Compound  Symmetry  Theory  Result
HfGaAlTl  F222  PBEsol  calculated E_gap 0.00 eV
TiIr  No. 63  r2SCAN  lattice parameter along the a axis 6.897 angstrom; length of lattice vector b 8.191 angstrom; c lattice constant 4.207 angstrom; density ρ 13.42 g cm⁻³; average nearest-neighbor distance 2.645 angstrom; closest atom–atom distance 2.635 angstrom